{"compound": "adsorbate-free Ir(111)", "system": "surface Ir atom (bonded to 9 Ir, and to N of the adsorbate; 0.1 Å above the adsorbate-free surface's top heavy atom; one of 2 alike) beside the adsorbed product of the step Hf(NMe2)4 → Hf(NMe2)3* + NMe2*, surface coverage 0.98 nm⁻²", "method": "r2SCAN on r2SCAN+rVV10 geometries", "remark": "the product may have lower forms", "Ir Bader charge (ground state) [e]": 0.07, "Ir Bader charge (core-hole state, incl. hole charge) [e]": -0.08, "range of initial-state Ir 4f7/2 core-level shifts among like atoms (max − min) [eV]": 0.13}
{"compound": "an extra Ir atom in amorphous TiN", "system": "relaxed from the largest voids, mean over sites", "method": "r2SCAN meta-GGA", "remark": "a learned potential made the glass", "Bader charge of Ir at the transition state of the easiest hop [e]": -0.72, "Bader volume of Ir at the saddle point of the lowest-barrier hop [Å3]": 21.1, "magnetic moment of Ir at the easiest hop's saddle [μB]": 0.0, "d_NN(Ir) at the saddle point of the lowest-barrier hop [Å]": 2.07}
{"compound": "one Ir atom on free-standing monolayer 1H-MoS2 with O in place of one S of the upper face", "system": "where it lands from above", "method": "r2SCAN+rVV10", "electrons lost by Ir according to Bader charge analysis [e]": 0.15, "m_Hirshfeld(Ir) [μB]": 0.54, "total spin magnetic moment [μB]": 1, "nearest-neighbor Ir–S distance [Å]": 2.13, "nearest-neighbor Ir–Mo distance [Å]": 2.73}
{"compound": "added Ir atom in a-Ru₅₀Ta₅₀", "system": "initial guess: largest voids, structure relaxed, mean across sites", "method": "r2SCAN meta-GGA", "remark": "a learned potential made the glass", "Bader charge of Ir at the transition state of the easiest hop [e]": -1.35, "Bader volume of Ir at the saddle point of the lowest-barrier hop [Å3]": 20.0, "magnetic moment of Ir at the easiest hop's saddle [μB]": 0.0, "d_NN(Ir) at the saddle point of the lowest-barrier hop [Å]": 2.48}
{"compound": "isolated Ir atom on substrate-free 1H-WSe₂ single layer with a same-side Se vacancy pair on nearest-neighbour sites of the upper face", "system": "adsorbed state for incidence from below", "method": "r2SCAN+rVV10", "electrons lost by Ir according to Bader charge analysis [e]": -0.11, "m_Hirshfeld(Ir) [μB]": 0.65, "total spin magnetic moment [μB]": 1, "nearest-neighbor Ir–Se distance [Å]": 2.33, "nearest-neighbor Ir–W distance [Å]": 2.60}
{"compound": "one Ir atom on free-standing monolayer 1H-TaS2 with one S vacancy in the upper face", "system": "where it lands from below", "method": "rev-vdW-DF2", "electrons lost by Ir according to Bader charge analysis [e]": -0.23, "m_Hirshfeld(Ir) [μB]": 0.00, "total spin magnetic moment [μB]": 0, "nearest-neighbor Ir–S distance [Å]": 2.21, "nearest-neighbor Ir–Ta distance [Å]": 2.62}
{"compound": "lone Ir adatom on a suspended h-BN sheet, one layer thick, with a tetravacancy of one N and its three neighbours, its 6 edge atoms replaced by O", "system": "at its landing site", "method": "r2SCAN+rVV10", "electrons lost by Ir according to Bader charge analysis [e]": -0.01, "m_Hirshfeld(Ir) [μB]": 2.83, "total spin magnetic moment [μB]": 3, "nearest-neighbor Ir–O distance [Å]": 2.47}
{"compound": "Ir adatom on free-standing 1H-MoSe₂ monolayer with a MoSe_6 vacancy, one Mo removed with all six nearest Se", "system": "at its landing site", "method": "r2SCAN+rVV10", "electrons lost by Ir according to Bader charge analysis [e]": -0.73, "m_Hirshfeld(Ir) [μB]": 0.06, "total spin magnetic moment [μB]": 3, "nearest-neighbor Ir–Mo distance [Å]": 2.37}